At the r2SCAN level, MnAlO$_3$ (R$\bar{3}$, #148) (remark: not the ground state) shows a V/N of 9.3 Å³ per atom.
According to r2SCAN+rVV10, Sn2Se3 (P-3m1) has a V/N of 26.2 Å³ per atom.
According to r2SCAN+D3(BJ)-ATM+SOC, Nb$_3$Mo (P4/mmm, #123) has a V/N of 17.1 Å³ per atom.
According to EAM (force field), D0c Pt$_3$Al (remark: doubtful) has a V/N of 15.0 Å³ per atom.